Simulation summary

PBEsol gives intermetallic IrRhAl2(110) (space group P4/mmm) (t_film = 4.2 Å) a surface energy of 2.34 J/m².
HSE06@PBE predicts that C2GeSi(110) (space group I-42d) (H-terminated 6.4 Å slab) has an ionization potential of 5.49 eV.
HSE06@PBE gives As2Ga3P(010) (space group Imm2) (t_film = 5.9 Å) a theoretical smallest direct gap of 1.486 eV.
LDA gives Bi substituting for Se in WVS3Se (space group P3m1) (1 in 4) (remark: doubtful) a density of states within about 0.4 eV of the Fermi level of 0.534 states/eV per atom and a net spin moment of the cell of 0.005 μB.
PET-MAD-S 1.6+D3(BJ) (machine-learned potential) gives the (0001) surface plane of GaAlO3 (gallium aluminum oxide) (space group R-3) (t_film = 13.3 Å) a surface energy of 1.46 J/m².
rev-vdW-DF2 predicts that MoSeTe (space group P63mc) has a volume of 22.8 Å³ per atom.
PBEsol predicts that HfTa2C3 (hafnium tantalum carbide) (space group P-3m1) has a density of states within about 0.4 eV of the Fermi level of 0.265 states/eV per atom.
PBEsol gives intermetallic TaW3Ag (space group Cm) a density of states within about 0.2 eV of the Fermi level of 0.635 states/eV per atom.